Calculated properties

Compound & Case & Functional & Remark & Magnitude of the difference between its faces' vacuum levels [eV] \\
\hline
unsupported 6-cation-layer ZrO$_2$ (100) slab cleaved from the centrosymmetric orthorhombic Pbcn phase & indexed on a 5.0 × 5.6 × 5.2 Å cell, with 1 × (O replaced by NH) on each face per 29 Å² cell & HSE06 on r2SCAN+rVV10 geometries & not checked against measurements; the Pbcn crystal isn't quite a minimum; it may have no barrier to the lower form; sensitive to the arrangement of H; only metastable & 0.00 \\
isolated TiO$_2$(100) slab of 6 cation planes built from the α-PbO$_2$-like Pbcn phase & indexed on a 4.5 × 5.5 × 4.9 Å cell, with 1 HF taken up on each face per 27 Å² cell & r2SCAN on r2SCAN+rVV10 geometries & not checked against measurements; sensitive to the arrangement of H & 0.01 \\